Calculated properties

LAK on r2SCAN geometries gives an O atom (bonded to 1 In and 2 Zn; 2.65 Å from the defect) at an O vacancy holding two H (charge +2; as one H on metal and a hydroxyl; the missing O was bonded to 2 In and 1 Zn; nearest metals In at 2.0 Å, Zn at 2.5 Å, Zn at 2.8 Å, Zn at 3.7 Å and Ga at 4.0 Å) in amorphous InGaZnO4 of low density (4.75 g/cm³) (remark: such values missed their lab check; a learned potential made the glass; includes a lasting rearrangement of the glass) a C_Q(¹⁷O) of 4.83 MHz.